Calculated properties

free pair of neutral copper and indium atoms, lowest-lying state found, central collision (b = 0), energy in the centre-of-mass frame | scalar-relativistic CCSD(T) (remark: not checked against measurements) | distance of closest approach at 1 eV: 1.877 angstrom | distance of closest approach at 3 eV: 1.774 angstrom | distance of closest approach at 10 eV: 1.585 angstrom | distance of closest approach at 30 eV: 1.361 angstrom | distance of closest approach at 300 eV: 0.862 angstrom
adsorbed SiClF3 on the Si-terminated (011) facet of PtSi (axes chosen so that b < a < c) | optB88-vdW//rev-vdW-DF2 (remark: the same calculation in rev-vdW-DF2 missed its lab check on binding energies) | ΔG_ads (harmonic approximation, 200 °C, 10 Pa): 0.80 eV | ΔG_ads (harmonic approximation, 300 °C, 10 Pa): 1.02 eV | ΔG_ads (harmonic approximation, 400 °C, 10 Pa): 1.24 eV
CF3COOH on amorphous HfO2 with 6.7 OH/nm², coverage 0.84 per nm², reacted: split into C2O2F3 (on Hf) and H (on O), 1 O-H bond opened | HSE06-D3//r2SCAN+rVV10 (remark: not checked against measurements; one small patch, and a learned potential made the glass; other products may be lower) | reactive chemisorption energy, gas-phase reference (negative = exothermic): -1.70 eV
reduced-density amorphous InGaZnO4 (ρ = 4.75 g cm⁻³), O atom (bonded to 2 Ga and 1 Zn; 3.61 Å from the defect) at an O vacancy holding one H (charge +1; as H on metal; the missing O was bonded to 2 In and 1 Ga; nearest metals Ga at 1.9 Å, In at 2.4 Å, In at 2.9 Å, Zn at 3.3 Å and Zn at 4.0 Å) | LAK on r2SCAN geometries (remark: such values missed their lab check; a learned potential made the glass) | oxygen-17 quadrupolar coupling C_Q: 5.08 MHz
loss of the CH3C(CH)CHC(CH2)CH3 ligand from Ru(CH3C(CH)CHC(CH2)CH3)* to the Ru(0001) surface, leaving Ru* | rev-vdW-DF2 (remark: this method puts whole depositions too far uphill) | ΔE_rxn (species adsorbed separately): -0.43 eV
the reaction SiFI2* → SiFI* + I* on Si/Ti-terminated C54-TiSi2(131) (axes a < b < c) | rev-vdW-DF2 (remark: the barrier may be far too high, as the path may not begin at the reactant's lowest pose) | transition-state Si–I bond length for the bond being broken: 3.15 angstrom | magnitude of the imaginary frequency at the transition state in the rigid-slab approximation: 56 cm-1 | net adsorbate charge at the transition state from Bader analysis: -0.83 e | E_ZPE(TS) − E_ZPE(IS): -0.01 eV
tetragonal (P42/nmc) ZrO2 co-doped with Al on 6.25% and Ce on 3.12% of the cation sites, with compensating vacancies on 1.56% of the O sites, zero external stress, random alloy modelled by one Zr29Al2CeO63 SQS | r2SCAN+rVV10 (remark: this method missed its lab check) | ΔE relative to the polar Pca2_1 phase: -29.1 meV per formula unit
an extra Cu atom in hydrogenated amorphous carbon (a-C:H) with 36% H, charge 0, mean over cells | r2SCAN meta-GGA (remark: the glass is a bond-switching model) | Bader charge of Cu in the initial-state minimum before the hop: 0.49 e | M_tot (initial state of migration): 1 μ_B | nearest-neighbor distance of Cu in the initial state of migration: 2.00 angstrom | strain energy of the glass in the initial state of migration: 0.05 eV